When Y3RuPb3Ge2 (space group P-62m) is calculated with r2SCAN meta-GGA, the mass density is 8.798 g/cm^3, the average nearest-neighbor distance ⟨d_NN⟩ is 2.940 Å, the a-axis lattice constant is 7.647 Å, the unit cell dimension c is 4.229 Å and the mean distance d_avg of the 6 nearest atoms from the Pb site is 3.010 Å. When CaZn2O3 (space group Immm) (10 GPa) is calculated with HSE06 hybrid DFT, the volume per atom is 10.8 Å³ per atom. We ran r2SCAN meta-GGA on Ga5P2AsSb2 (space group I-4m2) and found that its optical transition energy (median) is 4.016 eV. We ran HSE06 hybrid DFT on Cs2TiF2Br4 (space group C2/m) and found that its calculated direct band gap is 2.912 eV. We ran BEEF-vdW on AgAlTiTe4 (space group I-4) and found that its electron band mass is 0.81 m_0. When NpGa3 (space group P4/mmm) (under uniaxial strain of +1.5% in the [110] direction) is calculated with PBEsol+SOC (remark: not the ground state), the calculated bandgap is 0.00 eV. We ran HSE06 hybrid DFT on Sc5SeS4 (space group Immm) (uniaxial [100] strain of -1.5%, laterally clamped) and found that its density of states within about 0.2 eV of the Fermi energy is 0.431 states/eV per atom, its strain energy E_s is 2.100 meV per atom and its uniaxial tensile stress (negative in compression) is -2.573 GPa. When α-caesium lead bromide (under uniaxial strain of -4.5% in the [001] direction) is calculated with GW (G0W0@LDA), the calculated bandgap is 2.06 eV. We ran SevenNet-l3i5 (machine-learned potential) on Ta6O (space group C2/m) and found that its E_form is -0.27 eV atom⁻¹. When Ir4CuAuZn6 (space group C2/m) (atomic ordering with Immm symmetry) is calculated with vdW-DF2 (remark: doubtful: it includes the strain energy of another functional's geometry), the ΔE relative to the C2/m configuration is -2.505 meV per atom. When SrCu2BiF8 (space group P-1) is calculated with r2SCAN meta-GGA, the a-axis lattice constant is 4.049 Å, the b is 5.394 Å, the unit cell dimension c is 8.037 Å, the mass density is 5.562 g/cm^3 and the average nearest-neighbor distance ⟨d_NN⟩ is 2.057 Å. We ran r2SCAN meta-GGA on Mg5Sc3 (space group I4/mmm) and found that its density of states within about 0.2 eV of the Fermi energy is 0.832 states/eV per atom.